First-principles data

Formula; Symmetry; System; measured; Method; Remark; Heat of formation [eV/atom]
trigonal S1 Se4 Te1 Zr3; P3m1, #156; -; -; LDA; doubtful: it includes the strain energy of another functional's geometry; -1.40
orthorhombic Al1 As1 Bi1 Ga1; Pmm2, #25; -; -; WC; doubtful: it includes the strain energy of another functional's geometry; -0.10
trigonal Cd1 Cu2 O4 Sn1; P3̄m1, #164; -; -; PBEsol; -; -0.82
orthorhombic Al6 V1 Y1; Cmmm, #65; Amm2 configuration, 80% heteroatomic pairs; -; PBE; doubtful: it includes the strain energy of another functional's geometry; -0.24
trigonal ordered GaSe₀.₇₅S₀.₂₅; P3m1, #156; -; -; PET-OMAD-S+D3(BJ) (machine-learned potential); -; -0.56
hexagonal Bi1 C2 Ta1; P6₃mc, #186; -; -; PBE; doubtful: it includes the strain energy of another functional's geometry; 0.66
LiZnC12; P6/mmm; -; -; PBE; -; -0.05
orthorhombic Hf1 Mo1 O8 Ti2; Cmmm, #65; -; -; BLYP; doubtful: it includes the strain energy of another functional's geometry; -2.98
tetragonal Cu1 In1; P4/mmm, #123; relaxed from Cmmm; -; LDA; doubtful: it includes the strain energy of another functional's geometry; 0.12
tetragonal Ca1 O6 Ti3; P4/mmm, #123; -; -; PBEsol; -; -2.76
rhombohedral Ge1 Hf1 O4; R3̄m, #166; -; -; r²SCAN; -; -2.43
orthorhombic Hf1 O8 Ti2 W1; Cmmm, #65; -; -; optB88-vdW; doubtful: it includes the strain energy of another functional's geometry; -3.24
rhombohedral O6 Si1 Zn2 Zr1; R3, #146; -; -; MACE-MPA-0 (machine-learned potential); -; -2.42
cubic perovskite RbGeI₃; -; -; -; r²SCAN; -; -1.01
ScB4Al3N8; Pm; -; -; PET-OMAD-S+D3(BJ) (machine-learned potential); -; -1.15
orthorhombic Bi1 La1 Te3; Cmcm, #63; -; -; PBE; -; -0.76
tetragonal La1 N1 O4; I4₁/amd, #141; -; -; SevenNet-l3i5 (machine-learned potential); -; -1.45
rhombohedral Co3 Ir2 Si10; R3̄m, #166; -; -; PBEsol; -; -0.56
Pb2SeTe; R-3m; -; -; PBEsol; -; -0.45
orthorhombic Cd1 Ge3 Rh2; Fmm2, #42; -; -; PET-MAD-S 1.6 (machine-learned potential); -; -0.19
Ti2CO2; I4/mmm; -; -; r2SCAN+rVV10; -; -1.34
orthorhombic Nb1 O6 Rb1 W1; Imma, #74; -; -; AM05; doubtful: it includes the strain energy of another functional's geometry; -2.47
Ni2InBi; P4mm; -; -; PBEsol; -; 0.11
CsKNb2O6; P4/mmm; -; -; MACE-MPA-0 (machine-learned potential); -; -2.46
rhombohedral B2 O6 Zn1 Zr1; R3̄, #148; -; -; PBEsol; doubtful: it includes the strain energy of another functional's geometry; -2.55
KGaSTe; R3m; -; -; PBEsol; -; -0.64
orthorhombic Al1 As1 Ga5 Sb5; Pmm2, #25; -; -; PET-OMat-S (machine-learned potential); -; -0.17
ZrHf3O8; C222; -; -; PBE; -; -3.54
orthorhombic Si2 V1 Zr1; Pmmm, #47; -; -; PET-OMat-S (machine-learned potential); -; -0.34
rhombohedral Ag1 Sb1 Te2; R3m, #160; -; Ag1 Sb1 Te2 (Fm-3m): formation enthalpy = -44.5 kJ/mol (298 K, EMF); PBE; -; 0.00
tetragonal Hf1 O6 Pb2 Sn1; I4mm, #107; -; -; MACE-MPA-0+D3(BJ) (machine-learned potential); -; -2.21
hexagonal Fe6 Nb1 Si6; P6/mmm, #191; -; -; vdW-DF-cx; doubtful: it includes the strain energy of another functional's geometry; -0.48